| formula | symmetry | system | method | remark | result |
|---|---|---|---|---|---|
| Fe3 Pd4 Si1 | I4/mmm, tetragonal | - | r2SCAN | not the ground state; doubtful: the run may have ended in a false, metastable or unconverged electronic or spin state | enthalpy of formation -0.1 eV/atom |
| Mg3TiRh4 | P4/mmm | +3.6% uniaxial strain along [001] | HSE06 | - | computed VBM–CBM gap 0.0 eV |
| Cu4 La3 Pd4 | Immm, orthorhombic | ε_[100] = +1%, uniaxial | r2SCAN | - | computed VBM–CBM gap 0.0 eV |
| B1 Ca2 F1 O3 | R-3c, rhombohedral | - | AM05 | - | lowest Γ-point phonon frequency excluding acoustic modes (imaginary reported as negative) 12.11 cm-1 |
| MnFe3N4 | P-43m | - | AM05 | - | reflectivity R(λ = 589 nm) 67.07 %; 589 nm refractive index 3.144; imaginary refractive index (589 nm) 4.584; 193 nm refractive index 1.252; imaginary refractive index (193 nm) 1.706 |
| N1 O3 Sc4 | Pm-3m, cubic | - | vdW-DF-C09 | - | enthalpy of formation -3.2 eV/atom |
| F4 In2 Pb1 | I4/mmm, tetragonal | - | HLE17 | - | orientationally averaged effective hole mass (harmonic average) 2.167 m0; median energy of optical excitations 5.000 eV |
| Fe1 In3 | P4_2/mnm, tetragonal | - | PBEsol | - | computed direct band gap 0.318 eV |
| Hg1 Mg2 Se2 Te1 | Cmc2_1, orthorhombic | - | PBEsol | - | orientationally averaged effective hole mass (harmonic average) 0.334 m0 |
| AuAs3O6 | P2/m | - | PBEsol | doubtful: the gap is so narrow that the bands may be inverted | electron effective mass 0.66 m0 |
| In3 Pt2 | P-3m1, trigonal | - | vdW-DF2 | - | volume 24 A^3/atom |
| Co1 Ni1 Si2 | P2_1, monoclinic | +3.6% [010]/[001] shear strain | PBEsol | - | computed VBM–CBM gap 0.0 eV |
| Au1 Pd12 Sn3 | P4/mmm, tetragonal | ε_[001] = +1%, uniaxial | PBEsol | - | D(E) averaged from about 0.4 eV below to about 0.4 eV above EF 0.736 states/eV per atom; E(ε) − E(0) 0.399 meV atom⁻¹; uniaxial tensile stress (negative in compression) 0.941 GPa |
| GeSiO4 | P-421m | -0.8% biaxial strain in the (001) plane | PBEsol | - | volume 9 A^3/atom |
| Ag2CuSiO4 | I-4 | - | r2SCAN | - | reflectivity R(λ = 589 nm) 9.215 %; 589 nm refractive index 1.702; imaginary refractive index (589 nm) 0.445; 193 nm refractive index 2.045; imaginary refractive index (193 nm) 0.563 |
| Ir5 Ni3 | I-4m2, tetragonal | (001) biaxial strain, ε∥ = -2.4%, ε⊥ = 0 | r2SCAN | - | D(E) averaged from about 0.2 eV below to about 0.2 eV above EF 1.404 states/eV per atom; E(ε) − E(0) 34.83 meV atom⁻¹; average in-plane stress (σxx + σyy)/2 (tensile > 0) -19.39 GPa |